Computed values

In3WO7 in Cmcm
functional: HSE06
average volume per atom: 12.7 Å³/atom

Cu7 Li2 Zn3 in Fmmm, no. 69
functional: r²SCAN
average volume per atom: 12.1 Å³/atom

Co4 Ga3 Ge1 in R3, no. 146
functional: r²SCAN
average volume per atom: 12.2 Å³/atom

BaV2O6 in C222
functional: LDA
average volume per atom: 14.8 Å³/atom